When Na<sub>9</sub>Co<sub>2</sub>O<sub>7</sub> (space group #29) is calculated with r²SCAN+U, the magnetic moment is 0.00 μB per atom.
We ran r²SCAN+U on Na<sub>2</sub>NiSnF<sub>8</sub> (space group #65) and found that its magnetic moment is 0.00 μB per atom.
We ran r2SCAN on Sr2AgPtO6 (space group P21/c) and found that its magnetic moment is 0.30 μB per atom.
When Pb<sub>3</sub>Cu<sub>3</sub>(PO<sub>4</sub>)<sub>4</sub> (space group #15) is calculated with r2SCAN, the magnetic moment is 0.04 μB per atom.
We ran r2SCAN on MgTa5Ru6 (space group Immm) and found that its magnetic moment is 0.07 μB per atom.
We ran r²SCAN+rVV10 on UOIBr (space group #7) and found that its magnetic moment is 0.50 μB per atom.
When LiCrAl6 (space group P4/mmm) is calculated with r2SCAN, the magnetic moment is 0.00 μB per atom.
When La2Ce3PuN6 (space group C2/m) is calculated with r2SCAN, the magnetic moment is 0.00 μB per atom.
We ran r2SCAN on Li2CaPaS4 (space group I-4m2) and found that its magnetic moment is 0.12 μB per atom.
When CeSb<sub>3</sub>S<sub>6</sub> (space group #11) is calculated with r²SCAN+rVV10, the magnetic moment is 0.10 μB per atom.
When Ti<sub>3</sub>Cu<sub>2</sub>Zn<sub>3</sub> (space group #71) is calculated with r2SCAN, the magnetic moment is 0.00 μB per atom.
We ran r2SCAN on LiEuO2 (space group Pnma) and found that its magnetic moment is 1.50 μB per atom.
When MnCo2Ni9 (space group P4/mmm) is calculated with r2SCAN, the magnetic moment is 1.19 μB per atom.
When NiPd2 (space group I4/mmm) is calculated with r2SCAN, the magnetic moment is 0.54 μB per atom.
When Zr<sub>2</sub>TiSe<sub>4</sub> (space group #12) is calculated with r2SCAN, the magnetic moment is 0.00 μB per atom.
When CoP<sub>2</sub>O<sub>7</sub> (space group #2) is calculated with r²SCAN+U, the magnetic moment is 0.00 μB per atom.
When Ti3NbFe (space group C2/m) is calculated with r2SCAN, the magnetic moment is 0.00 μB per atom.
We ran r²SCAN+U on Fe(SO4)2 (space group P1) and found that its magnetic moment is 0.06 μB per atom.
We ran r²SCAN+U on CsTl2NpBr6 (space group P21/c) and found that its magnetic moment is 0.40 μB per atom.
When Cs3Ti3Te11 (space group P21/c) is calculated with r²SCAN+rVV10, the magnetic moment is 0.00 μB per atom.
When Zr<sub>3</sub>CoIr (space group #12) is calculated with r2SCAN, the magnetic moment is 0.05 μB per atom.
When PuCdBiSb (space group #47) is calculated with r²SCAN+rVV10, the magnetic moment is 0.00 μB per atom.
We ran r2SCAN on MnPd<sub>6</sub>Pt (space group #225) and found that its magnetic moment is 0.84 μB per atom.
When LaCo<sub>4</sub>Ge<sub>4</sub> (space group #87) is calculated with r2SCAN, the magnetic moment is 0.00 μB per atom.
We ran r²SCAN+U on CuNi2Ti3(PO4)6 (space group P1) and found that its magnetic moment is 0.00 μB per atom.
When Co<sub>3</sub>Zn<sub>22</sub> (space group #12) is calculated with r2SCAN, the magnetic moment is 0.00 μB per atom.
We ran r²SCAN+rVV10 on FrAcMnSe3 (space group Cmcm) and found that its magnetic moment is 0.00 μB per atom.
We ran r²SCAN+U on Mo5O12F3 (space group P1) and found that its magnetic moment is 0.00 μB per atom.
When GdFeO4 (space group I41/amd) is calculated with r²SCAN+U, the magnetic moment is 1.67 μB per atom.
We ran r²SCAN+U on Fr2MnF4 (space group I4/mmm) and found that its magnetic moment is 0.00 μB per atom.
We ran r2SCAN on VPd<sub>12</sub>Au<sub>3</sub> (space group #123) and found that its magnetic moment is 0.00 μB per atom.
We ran r2SCAN on Fe<sub>2</sub>Co<sub>4</sub>Ge<sub>2</sub>C (space group #139) and found that its magnetic moment is 0.00 μB per atom.